Crystal; Space group; Functional; Enthalpy of mixing ΔH_mix from the P21 end members AgInTe₂ and AgInSe₂ [meV/atom]
triclinic In₄Ag₄Te₇Se; P1; DFT (r2SCAN); 2.710